Simulation summary

cubic CaO(100)/rhombohedral BaSiF6(11-20) junction / r²SCAN+rVV10 / work of interfacial separation 0.524 J/m² / minimum atom–atom distance between film and substrate 2.36 Å / interface dipole -0.848 eV
Pm-3m RuAl(100) on P21/c HfO2(11-1) / r²SCAN+rVV10 (remark: this method failed a lab check: work of separation) / work of interfacial separation 2.07 J/m²
cubic SrF2(110)/monoclinic ZrS3(001) junction, fit 2 / r²SCAN+rVV10 / work of interfacial separation 0.256 J/m² / minimum atom–atom distance between film and substrate 3.17 Å / interface dipole -0.149 eV
hexagonal close-packed Os(10-11)/orthorhombic TiSi(001) junction, fit 4 / r²SCAN+rVV10 / work of interfacial separation 5.04 J/m² / minimum atom–atom distance between film and substrate 2.31 Å / work function of the film minus that of the substrate 1.42 eV
F-43m BN(110) on P21/c SrBiO3(10-1) / r²SCAN+rVV10 / work of interfacial separation 1.82 J/m² / minimum atom–atom distance between film and substrate 1.50 Å / interface dipole 2.49 eV
Im-3m Fe(100) on Pm-3m ScF3(100), fit 2 / r²SCAN+rVV10 (remark: this method failed a lab check: work of separation) / work of interfacial separation 0.558 J/m²
orthorhombic Ca2Si(001)/NaCl-type NaH(100) junction / r²SCAN+rVV10 / work of interfacial separation 0.448 J/m² / minimum atom–atom distance between film and substrate 2.34 Å / interface dipole 1.07 eV
Pmmn TaNi3(010) on F-43m AlSb(110) / r²SCAN+rVV10 (remark: this method failed a lab check: work of separation) / work of interfacial separation 3.03 J/m²
rutile-type RuO2(101)/hexagonal PdTe(10-10) junction / r²SCAN+rVV10 / work of interfacial separation 0.648 J/m² / minimum atom–atom distance between film and substrate 2.06 Å / work function of the film minus that of the substrate 0.416 eV
tetragonal MnF2(100)/rhombohedral Fe2O3(10-11) junction / r²SCAN+rVV10 / work of interfacial separation 0.688 J/m² / minimum atom–atom distance between film and substrate 1.98 Å / interface dipole 0.224 eV
orthorhombic CaSnO3(100)/tetragonal CuGaSe2(110) junction / r²SCAN+rVV10 / work of interfacial separation 1.18 J/m² / minimum atom–atom distance between film and substrate 1.90 Å / interface dipole -0.669 eV
cubic LaS(100)/cubic PtAl(110) junction / r²SCAN+rVV10 / work of interfacial separation 2.26 J/m² / minimum atom–atom distance between film and substrate 2.47 Å / work function of the film minus that of the substrate -2.78 eV
Au(001) coating on Sr-terminated SrHfO3(010) / r²SCAN+rVV10 (remark: this method failed a lab check: a work of adhesion's change between two substrates) / work of separation (WoS) 0.850 J/m² / work of adhesion (limited to the metal's work of cohesion) 0.849 J/m² / Young–Dupré contact angle 113 °
Fm-3m NaF(100) on I4/mmm Ba2ZrS4(001), fit 2 / r²SCAN+rVV10 / work of interfacial separation 0.377 J/m² / minimum atom–atom distance between film and substrate 2.60 Å / interface dipole -0.836 eV
Fm-3m Al(111) on Cmce Bi2TeO6(111) / r²SCAN+rVV10 (remark: this method failed a lab check: work of separation) / work of interfacial separation 3.45 J/m²
hexagonal Zr(0001)/cubic BAs(111)B junction, fit 2 / r²SCAN+rVV10 (remark: this method failed a lab check: work of separation) / work of interfacial separation 3.50 J/m²
trigonal BeF2(10-11)/tetragonal KrF2(211) junction / r²SCAN+rVV10 / work of interfacial separation 0.357 J/m² / minimum atom–atom distance between film and substrate 1.63 Å / interface dipole 1.91 eV
hexagonal MoSe2(0001)/tetragonal BaWO4(001) junction / r²SCAN+rVV10 / work of interfacial separation 0.300 J/m² / minimum atom–atom distance between film and substrate 3.11 Å / interface dipole 0.0306 eV
hexagonal PbI2(0001) [4H polytype]/rhombohedral CsICl2(01-12) junction, fit 2 / r²SCAN+rVV10 / work of interfacial separation 0.145 J/m² / minimum atom–atom distance between film and substrate 3.49 Å / interface dipole -0.152 eV
R-3c LaAlO3(10-14) on Cmcm La3TaO7(001) / r²SCAN+rVV10 / work of interfacial separation 1.90 J/m² / minimum atom–atom distance between film and substrate 1.87 Å
rhombohedral YOF(0001)/TiO2(101) [I41/amd] junction / r²SCAN+rVV10 / work of interfacial separation 0.630 J/m² / minimum atom–atom distance between film and substrate 2.02 Å / interface dipole -0.941 eV
hexagonal TaSi2(10-10)/ReO3-type ScF3(110) junction / r²SCAN+rVV10 (remark: this method failed a lab check: work of separation) / work of interfacial separation 1.08 J/m²
P6/mmm TiB2(0001) on P63/mmc Ti3AlC2(0001) / r²SCAN+rVV10 / work of interfacial separation 8.38 J/m² / minimum atom–atom distance between film and substrate 2.42 Å / work function of the film minus that of the substrate 1.37 eV
cubic HfN(100)/cubic TiRu(100) junction, fit 2 / r²SCAN+rVV10 / work of interfacial separation 5.82 J/m² / minimum atom–atom distance between film and substrate 2.19 Å / work function of the film minus that of the substrate -1.66 eV
hexagonal MgTe(10-10)/cubic BaS(100) junction / r²SCAN+rVV10 / work of interfacial separation 0.568 J/m² / minimum atom–atom distance between film and substrate 2.47 Å / interface dipole 1.98 eV
P63/mmc Ti(10-10) on P63mc AlN(11-20), fit 2 / r²SCAN+rVV10 (remark: this method failed a lab check: work of separation) / work of interfacial separation 3.41 J/m²
face-centered cubic Pt(100)/cubic CsPbBr3(100) junction / r²SCAN+rVV10 (remark: this method failed a lab check: work of separation) / work of interfacial separation 1.17 J/m²
cubic NaF(100)/tetragonal Ba2ZnN2(001) junction / r²SCAN+rVV10 / work of interfacial separation 0.403 J/m² / minimum atom–atom distance between film and substrate 2.59 Å / interface dipole 0.378 eV
tetragonal LiOH(001)/cubic Si(100) junction / r²SCAN+rVV10 / work of interfacial separation 0.203 J/m² / minimum atom–atom distance between film and substrate 2.48 Å / interface dipole -0.780 eV
tetragonal BaTiO3(100)/cubic CdS(100) junction, fit 2 / r²SCAN+rVV10 / work of interfacial separation 1.08 J/m² / minimum atom–atom distance between film and substrate 2.17 Å / interface dipole 0.369 eV
cubic HgF2(111)/CrVO4-type InVO4(010) junction, fit 2 / r²SCAN+rVV10 / work of interfacial separation 1.38 J/m² / minimum atom–atom distance between film and substrate 2.05 Å / interface dipole -1.45 eV
hexagonal Mg(0001)/body-centered cubic V(111) junction / r²SCAN+rVV10 / work of interfacial separation 2.44 J/m² / minimum atom–atom distance between film and substrate 2.71 Å / work function of the film minus that of the substrate -0.0393 eV